Computed values

β-Si3N4 (0001) with surface densities of 6.0 nm⁻² for OH and 6.0 nm⁻² for NH, B atom (bonded to 3 Cl, and to O of the surface) of intact adsorbed BCl3, coverage 0.67 per nm² by r²SCAN ΔSCF on r²SCAN+rVV10 geometries (remark: not checked against measurements; the surface is metastable, as it has a lower form; a bond of the surface opens) → core-level B 1s binding-energy shift (relative to B bonded to 3 Cl in gaseous BCl3) -1.88 eV, initial-state part of the B 1s shift (relative to B bonded to 3 Cl in gaseous BCl3) -0.70 eV, final-state (screening) part of the B 1s shift (relative to B bonded to 3 Cl in gaseous BCl3) -1.18 eV
α-cristobalite SiO2(101) surface with 2.4 OSi(CH3)3 and 2.4 OH groups per nm², B atom (bonded to 3 H, and to O of the surface) of intact adsorbed BH3, coverage 0.61 per nm² by PBEsol ΔSCF on r²SCAN+rVV10 geometries (remark: not checked against measurements; one of several forms of this termination; at best metastable, as a reacted form is lower) → core-level B 1s binding-energy shift (relative to B bonded to 3 H in gaseous BH3) -4.02 eV
cubic BAs (F-43m), Be on B's site, charge -1, atom: B with 4 As at 2.06 to 2.08 Å, 3.4 Å from the defect by PBEsol ΔSCF on r²SCAN geometries (remark: such values missed their lab check, which had only other elements; one k-point can split like atoms by about 0.3 eV) → core-level B 1s binding-energy shift (relative to the perfect crystal) -0.43 eV